Task: estimate the r²SCAN result for InAl3N3As [R3m, No. 160] (+0.75% biaxial strain in the (0001) plane).
Answer: strain component in the direction normal to (0001) -0.463 %